According to r²SCAN, an O atom (bonded to 2 In and 1 Ga; 3.53 Å from the defect) at an O vacancy (charge 0; the missing O was bonded to 2 In and 1 Zn; nearest metals In at 1.7 Å, In at 2.0 Å, Zn at 2.6 Å, Ga at 3.4 Å and Ga at 3.7 Å) in non-crystalline InGaZnO4 (remark: such values missed their lab check; a learned potential made the glass) has a ¹⁷O quadrupolar coupling constant C_Q of 5.51 MHz and a quadrupolar asymmetry parameter η_Q of 0.77.